With RPBE, we obtain for NiFeB$_{2}$(010) in Amm2 (4.3 Å film) an average DOS within approximately ±0.2 eV of the Fermi level of 0.719 states/eV per atom, a spin polarisation in the vicinity of the Fermi level of -23.70 % and a highest spin moment of any atom of 2.106 μ_B. Calculations on InAgTi$_{2}$(110) in P4mm (7.0 Å film) with LDA yield an average DOS within approximately ±0.2 eV of the Fermi level of 1.450 states/eV per atom. With GGA-PBEsol, we obtain for Si$_{2}$CGe in R3m an average DOS within approximately ±0.2 eV of the Fermi level of 0.220 states/eV per atom. Calculations on the (110) surface of RuPt4 in I4/mmm (3.9 Å film) with GGA-PBE yield an average DOS within approximately ±0.2 eV of the Fermi level of 1.508 states/eV per atom. Calculations on the (110) surface of B2 ScAg in Pm-3m (14.4 Å film) with GGA-PBE yield an average DOS within approximately ±0.2 eV of the Fermi level of 1.019 states/eV per atom. Calculations on the (111) surface of L12 TiPt3 in Pm-3m (13.5 Å film) with GGA-PBEsol yield an average DOS within approximately ±0.2 eV of the Fermi level of 0.412 states/eV per atom. With GGA-PBEsol, we obtain for a (100) film of SnO2 (about 12 Å thick, with Se for the outermost O) an average DOS within approximately ±0.2 eV of the Fermi level of 0.097 states/eV per atom. Calculations on RuW(11-20) in R-3m (8.3 Å film) with r²SCAN+SOC yield an average DOS within approximately ±0.2 eV of the Fermi level of 0.862 states/eV per atom.